crystal; symmetry; system; functional; remark; result
4H-silicon carbide; -; complex of an O-on-C substitution and H in an interstitial position, 4H polytype, charge 0, spin 1/2, on the quasi-cubic site of C, about C1 symmetry, nucleus: Si with 4 C at 1.86 to 1.89 Å, 2.93 Å from the atom with the most spin; HSE; this charge is never the stable one; "net spin on the atom (in its Voronoi cell) 0.029 electrons; net s spin on the atom (in its PAW sphere) 0.002 electrons; net p spin on the atom (in its PAW sphere) 0.005 electrons; net d spin on the atom (in its PAW sphere) 0.005 electrons"
diamond cubic Si; Fd-3m; Au on Si's site next to C on Si's site, charge -1, spin 1, about C3v symmetry, nucleus: Si with 4 Si at 2.36 Å, 6.22 Å from the atom with the most spin, mean of 3 alike; HSE; -; "net spin on the atom (in its Voronoi cell) 0.017 electrons; net s spin on the atom (in its PAW sphere) 0.002 electrons; net p spin on the atom (in its PAW sphere) 0.007 electrons"
beta-Si3N4; P63/m; B on Si's site, charge 0, spin 1/2, about Cs symmetry, nucleus: Si with 4 N at 1.72 to 1.81 Å, 1.81 Å from the atom with the most spin, mean of 2 alike; HSE; -; "net spin on the atom (in its Voronoi cell) 0.001 electrons; net s spin on the atom (in its PAW sphere) -0.003 electrons; net p spin on the atom (in its PAW sphere) -0.007 electrons; net d spin on the atom (in its PAW sphere) 0.005 electrons"
monoclinic HfO2; P21/c; vacancy of Hf next to a vacancy of O, charge -3, spin 1/2, on the O site with 3 Hf at a mean 2.08 Å, about C1 symmetry, nucleus: O with 4 Hf at 2.15 to 2.23 Å, 2.23 Å from the atom with the most spin; r²SCAN on HSE06 geometries; -; net spin on the atom (in its Voronoi cell) 0.012 electrons